Calculated properties

FeSn3(PO4)6 in R3 | r2SCAN+U | energy separation between the spin-up and spin-down valence band maxima 0.05 eV | fully spin-polarised energy range at the bottom of the conduction band 4.64 eV
AuCu<sub>3</sub>La<sub>4</sub> in Pmm2, no. 25 | DFT-r2SCAN | ΔE<sub>f</sub> -0.33 eV atom⁻¹
AgBr<sub>4</sub>Se in C2/c, no. 15 | r2SCAN+rVV10 | occupation n_4d per Ag atom 9.8 | centre of gravity of the occupied Ag 4d states with respect to the Fermi energy -2.81 eV | occupation n_4p per Se atom 3.5 | occupation n_4p per Br atom 5.3 | centre of gravity of the occupied Br 4p states with respect to the Fermi energy -2.70 eV
Al<sub>4</sub>LaPd<sub>2</sub>Rh in R-3m, no. 166 | DFT-r2SCAN | bare plasma frequency ω<sub>pl</sub> 4.22 eV | r.m.s. Fermi speed 5.49 ×10⁵ m/s | ρλ 16.0 ×10⁻¹⁶ Ω m² | minimum plasma energy ħω_p 3.04 eV | maximum Drude plasma frequency 4.70 eV | product of bulk resistivity and mean free path (ρ<sub>0λ</sub>) along the optimal axis 13.5 ×10⁻¹⁶ Ω m²
Se<sub>5</sub>Sr<sub>4</sub>Y in I4/m, no. 87 | r2SCAN+rVV10 (remark: metallic, and in good metals electrons carry most of the heat) | B/G ratio 1.55 | longitudinal wave velocity 4.53 km/s | S-wave velocity V<sub>S</sub> 2.67 km/s | Debye velocity 2.96 km/s | Debye temperature (Θ<sub>D</sub>) 288 K | lower limit of lattice thermal conductivity 0.59 W m-1 K-1
F<sub>6</sub>MgRh in C2/m, no. 12 | r2SCAN+rVV10 shifted to the HSE06 gap | theoretical excess of the optical onset over the energy gap 0.00 eV | optical absorption edge at 10 μm⁻¹ (direct transitions only) 2.20 eV | α<sub>dir</sub>(589 nm) 0.00 per μm | limiting efficiency of a 0.5-micrometre-thick solar cell based on the direct absorption spectrum 11.4 %
ScCoPtGa in F-43m | DFT-r2SCAN | Im ε<sub>inter</sub> at ħω = 0.5 eV 44 | Im ε<sub>inter</sub> at ħω = 0.75 eV 10 | Im ε<sub>inter</sub> at ħω = 1 eV 8.1 | Im ε<sub>inter</sub> at ħω = 1.25 eV 20 | Im ε<sub>inter</sub> at ħω = 1.5 eV 25 | Im ε<sub>inter</sub> at ħω = 2 eV 16
Sr2NiAg in Amm2 | DFT-r2SCAN | reflectance (λ = 450 nm) 54 % | reflectance (λ = 550 nm) 55 % | reflectance (λ = 633 nm) 54 % | reflectance (λ = 650 nm) 55 %
La<sub>2</sub>MnO<sub>2</sub>Se<sub>2</sub> in P-4m2, no. 115 | DFT-r2SCAN | ⟨q<sub>Bader</sub>⟩(La) 2.05 e | ⟨q<sub>Bader</sub>⟩(Mn) 1.07 e | ⟨q<sub>Bader</sub>⟩(O) -1.34 e | ⟨q<sub>Bader</sub>⟩(Se) -1.24 e
Sc3CuAl in Cmcm | DFT-r2SCAN | shortest Sc–Cu bond length 2.86 Å | shortest Sc–Al bond length 2.87 Å
Ba<sub>2</sub>HO<sub>9</sub>V<sub>3</sub> in P2<sub>1</sub>/m, no. 11 | r2SCAN+U | occupation n_5p per Ba atom 5.9 | occupied Ba 5p band center relative to the valence band maximum -11.44 eV | occupation n_3d per V atom 3.0 | occupied V 3d band center relative to the valence band maximum -3.80 eV | occupation n_2p per O atom 5.0 | occupied O 2p band center relative to the valence band maximum -3.51 eV
Co<sub>6</sub>FePt in C2/m, no. 12 | DFT-r2SCAN | site-projected magnetic moment of Fe 2.94 μB | site-projected magnetic moment of Pt 0.41 μB
CdCs<sub>2</sub>S<sub>4</sub>Ti in Fddd, no. 70 | DFT-HSE06 | theoretical energy band gap 3.33 eV
Tl2NpBr6 in P-31m | r2SCAN+rVV10 | effective valence band density of states (300 K) 1.1e+19 cm⁻³ | energy separation to the next valence band of the same spin 0.37 eV | energy distance to the opposite-spin VBM 0.45 eV
P<sub>3</sub>Sr<sub>4</sub> in I-43d, no. 220 | r2SCAN+rVV10 | real part of the dielectric function at 633 nm 5.0 | ε<sub>2</sub> at 633 nm 0.26
Ga<sub>2</sub>NV<sub>6</sub> in I4/mmm, no. 139 | DFT-r2SCAN | ⟨q<sub>Bader</sub>⟩(V) 0.62 e | ⟨q<sub>Bader</sub>⟩(Ga) -0.94 e | ⟨q<sub>Bader</sub>⟩(N) -1.81 e